zinc-blende AlAs (F-43m), (110) facet, thickness t = 6.1 Å by PBE → ionization energy 5.35 eV; vs experiment: AlAs (F-43m): ionisation energy 6 eV
Fe2Li2CS (P4mm), As on the C site (As_C), 1 of 4 replaced by LAK (remark: doubtful) → density of states within about 0.4 eV of the Fermi level 0.352 states/eV per atom